Ru2BC3 (Fmm2); PBEsol (remark: doubtful: the cell and its end members may not have kept one structure); formation energy referenced to the Pmmn phases of RuB₂ and RuC₂ 86.29 meV per atom